Computed values

Zr$_{2}$FePdBi$_{2}$ [I$\bar{4}$2d]; r2SCAN + SOC (remark: The undoped crystal's own electrons and holes change the coefficient by 10 μV/K or more up to 10¹⁸ per cm³ at 600 K and up to 10¹⁹ at 900 K, and the second set's often at heavier doping and lower temperature too. Those values, of which some even have their sign reversed, hang on the gap, and on giving electrons and holes the same relaxation time. HSE06 gives these bands a gap of 1.00 eV); undoped Seebeck coefficient with scattering by density of states (600 K): -512 μV/K; undoped Seebeck coefficient with scattering by density of states (900 K): -340 μV/K